Computed values

Formula  Symmetry  Theory  Result  experimental value
Hg2Ta2O7  C2/c  HSE06 hybrid DFT  theoretical least direct gap 2.80 eV; theoretical band gap with spin-orbit coupling 2.71 eV  Hg2Ta2O7 (Fd-3m): band gap 1.8 eV (n-type electrode)
KTa3O5F6  R32  r2SCAN meta-GGA  theoretical least direct gap 4.68 eV  -
Cu4SiS4  No. 205  r2SCAN meta-GGA  theoretical least direct gap 1.87 eV  -
K2NiF4-type Rb2ZnF4  I4/mmm  HSE06 hybrid DFT  theoretical least direct gap 8.05 eV  -
Sr2TiGeO6  No. 123  HSE06 hybrid DFT  theoretical least direct gap 3.84 eV  -
Th2AsO3  No. 12  HSE06 hybrid DFT  theoretical least direct gap 1.63 eV  -
Li6NI3  No. 148  HSE06+D3  theoretical least direct gap 3.96 eV; density 3.70 g/cm³; energy above competing phases 36 meV/atom  -
RbBa2SbS5  No. 140  HSE06 hybrid DFT  theoretical least direct gap 1.53 eV  -
Cu4TiTe4  No. 215  HSE06 hybrid DFT  theoretical least direct gap 1.70 eV; density 6.17 g/cm³; energy above competing phases 10 meV/atom  -
K2LiGaF6  No. 225  HSE06 hybrid DFT  theoretical least direct gap 9.03 eV  -
CuInTe2  I-42d  HSE06 hybrid DFT  theoretical least direct gap 1.04 eV; density 5.89 g/cm³; energy above competing phases -65 meV/atom  band gap 0.95 eV (chalcopyrite, 298 K), density 6 g/cm³ (chalcopyrite)
Hg2Zn2(SO4)3  Cc  HSE06 hybrid DFT  theoretical least direct gap 4.05 eV  -